Computed values

1. ZrTiGe2O8 (No. 8), neutral vacancy on the Ge sublattice (6-fold site), cell size N_atoms = 36: r²SCAN computed widest gap near the Fermi level 1.853 eV, computed gap between filled and empty levels 0.108 eV